Calculations on the etch step (*O)3SiF + CF4(g) → (*O)2SiF2 + *OCF3 (CF4 breaking the Si-O back bond) on amorphous SiO2 with 4.1 OH per nm² (at the Si that starts bonded to F at 1.58, O at 1.60, O at 1.61 and O at 1.63 Å, whose 1.63 Å bond breaks, 1.45 nm² cell) with transition-state theory on HSE06-D3(BJ)//r²SCAN+rVV10 with a ωB97M-V cluster correction (remark: r2SCAN+rVV10 missed its lab check on barriers; one patch of a glass that a learned potential made; one site of one small amorphous model; the reference surface relaxed to a lower form; the surface is metastable, as it has a lower form) yield a log10 of the reaction rate per free site in s⁻¹ from the gas phase at 1 Torr and 25 °C of -48.1, a log10 of the reaction rate per free site in s⁻¹ from the gas phase at 1 Torr and 250 °C of -26.5, a log10 of the reaction rate per free site in s⁻¹ from the gas phase at 1 Torr and 600 °C of -14.8, a log₁₀ of the surface reaction rate constant k (s⁻¹) from the adsorbed state at 25 °C of -41.9, a log₁₀ of the surface reaction rate constant k (s⁻¹) from the adsorbed state at 250 °C of -18.8 and a log₁₀ of the surface reaction rate constant k (s⁻¹) from the adsorbed state at 600 °C of -6.5.